Computed values

Q: What does r2SCAN-D4//ωB97X-D3(BJ) give for gaseous GaMe(NMe2)2 (name: bis(dimethylamido)(methyl)gallium) (remark: this method's mean absolute error is over its lab check's limit)?
A: The ionisation energy (vertical) is 6.97 eV.

Task: estimate the r2SCAN-D4//ωB97X-D3(BJ) result for gaseous ZnMe(NSi2H6) (name: (disilylamido)(methyl)zinc) (remark: not checked against measurements).
Answer: ionisation energy (vertical) 8.91 eV, AIE 8.51 eV, EA_ad 0.28 eV and anion vertical detachment energy 1.51 eV